According to r2SCAN meta-GGA, a Zn atom (bonded to 4 O; 3.81 Å from the defect) at an O vacancy holding one H (charge +1; as H on metal; the missing O was bonded to 2 In and 1 Ga; nearest metals Ga at 1.5 Å, In at 2.2 Å, In at 2.7 Å, Ga at 3.5 Å and Ga at 3.6 Å) in InGaZnO₄ (amorphous, quench rate = 270 K/ps) (remark: not checked against measurements; a learned potential made the glass; without the cell's charged background, about 0.2 eV higher per unit of positive charge; with the core hole its sign may differ) has a Zn 1s binding energy shift without final-state effects, relative to the Zn average in the defect-free film of 0.22 eV and an initial-state contribution to the Zn 1s binding energy shift, referenced to the same atom with no defect present of -0.04 eV.
At the r2SCAN meta-GGA level, a Zn atom (neighbours O at 1.95, 1.96, 2.04 and 2.17 Å; nearest metal Zn at 2.84 Å; 1.99 Å from the defect) at an O vacancy (charge +2; the missing O was bonded to 1 In, 1 Ga and 1 Zn; nearest metals Zn at 2.0 Å, Ga at 2.5 Å, In at 2.5 Å, Zn at 3.2 Å and Ga at 3.6 Å) in amorphous indium gallium zinc oxide with an atomic ratio of In:Ga:Zn = 4:2:3 (remark: not checked against measurements; a learned potential made the glass; without the cell's charged background, about 0.2 eV higher per unit of positive charge; with the core hole its sign may differ) shows a Zn 1s binding energy shift without final-state effects, relative to the Zn average in the defect-free film of 0.91 eV and an initial-state contribution to the Zn 1s binding energy shift, referenced to the same atom with no defect present of 0.96 eV.
At the r2SCAN meta-GGA level, a Zn atom (neighbours O at 1.86, 1.91 and 1.97 Å; nearest metal Zn at 2.72 Å; 2.33 Å from the defect) at an O vacancy (charge +2; the missing O was bonded to 1 In, 1 Ga and 2 Zn; nearest metals Zn at 2.0 Å, Zn at 2.3 Å, In at 2.6 Å, Ga at 2.6 Å and In at 3.3 Å) in amorphous indium gallium zinc oxide with an atomic ratio of In:Ga:Zn = 3:1:2 (remark: not checked against measurements; a learned potential made the glass; without the cell's charged background, about 0.2 eV higher per unit of positive charge; with the core hole its sign may differ) shows a Zn 1s binding energy shift without final-state effects, relative to the Zn average in the defect-free film of 1.21 eV and an initial-state contribution to the Zn 1s binding energy shift, referenced to the same atom with no defect present of 0.72 eV.
At the r2SCAN meta-GGA level, a Zn atom (bonded to 4 O; 2.79 Å from the defect) at interstitial H (charge -1; as H on metal; nearest metals Zn at 1.6 Å, Zn at 1.7 Å, Zn at 2.6 Å, Zn at 2.6 Å and Zn at 2.8 Å) in a-In-Zn-O (cation ratio In:Zn = 1:3) (remark: not checked against measurements; a learned potential made the glass; usually not the lowest form at this charge; includes a lasting rearrangement of the glass; without the cell's charged background, about 0.2 eV higher per unit of positive charge; with the core hole its sign may differ) shows a Zn 1s binding energy shift without final-state effects, relative to the Zn average in the defect-free film of -0.01 eV and an initial-state contribution to the Zn 1s binding energy shift, referenced to the same atom with no defect present of -0.54 eV.
At the r2SCAN meta-GGA level, a Zn atom (bonded to 4 O; to 5 O without the defect; 2.39 Å from the defect) at an O vacancy (charge +2; the missing O was bonded to 1 Ga and 3 Zn; nearest metals Zn at 2.2 Å, Zn at 2.4 Å, Ga at 2.4 Å, Zn at 2.6 Å and Ga at 3.1 Å) in amorphous indium gallium zinc oxide with an atomic ratio of In:Ga:Zn = 1:1:4 (remark: not checked against measurements; a learned potential made the glass; without the cell's charged background, about 0.2 eV higher per unit of positive charge; with the core hole its sign may differ) shows a Zn 1s binding energy shift without final-state effects, relative to the Zn average in the defect-free film of 0.11 eV and an initial-state contribution to the Zn 1s binding energy shift, referenced to the same atom with no defect present of 0.24 eV.
At the r2SCAN meta-GGA level, a Zn atom (bonded to 4 O; 3.67 Å from the defect) at an O vacancy holding one H (charge +1; as H on metal; the missing O was bonded to 4 Zn; nearest metals Zn at 2.0 Å, Zn at 2.1 Å, Zn at 2.2 Å, Zn at 2.6 Å and Zn at 3.6 Å) in a-In-Zn-O (cation ratio In:Zn = 1:5) (remark: not checked against measurements; a learned potential made the glass; includes a lasting rearrangement of the glass; without the cell's charged background, about 0.2 eV higher per unit of positive charge; with the core hole its sign may differ) shows a Zn 1s binding energy shift without final-state effects, relative to the Zn average in the defect-free film of 0.23 eV and an initial-state contribution to the Zn 1s binding energy shift, referenced to the same atom with no defect present of 0.25 eV.